Task: estimate the optB88-vdW//rev-vdW-DF2 result for the reaction CHC(C)O* + O* → CC(C)O* + OH* on Mo(111) (remark: the same calculation in rev-vdW-DF2 missed its lab check).
Answer: activation barrier from the separately adsorbed reactants 1.85 eV

Q: What does RPBE//rev-vdW-DF2 give for the step in which adsorbed CCHCHCHCHC and adsorbed O react to give adsorbed CCHCHCCHC and adsorbed OH on Rh(111)?
A: The activation barrier from the separately adsorbed reactants is 1.31 eV.

Task: estimate the optB88-vdW//rev-vdW-DF2 result for the reaction cyclo[C(CCH)CHCH(O)CHCH]* + O* → cyclo[C(CC)CHCH(O)CHCH]* + OH* on Ru(10-11) (remark: the same calculation in rev-vdW-DF2 missed its lab check).
Answer: activation barrier from the separately adsorbed reactants 1.70 eV